DFT-LDA predicts that In4AlPAs4 (Imm2) (+3% uniaxial strain along [100]) has a strain energy Es of 5.864 meV atom⁻¹ and an applied uniaxial stress (σ > 0 for tension) of 2.410 GPa. PET-OMAD-S (machine-learned potential) predicts that BeCd4Se6Zn (Cm) has an arithmetic mean of the Voigt and Reuss shear moduli of 20.15 GPa, an isotropic Young's modulus in the Voigt–Reuss–Hill (VRH) scheme of 53.94 GPa, a ν_VRH of 0.338, a longitudinal sound speed in the polycrystalline material of 3.852 km s⁻¹, an isotropic aggregate VS of 1.904 km s⁻¹ and a Debye temperature ΘD from the average sound velocity of 218.1 K.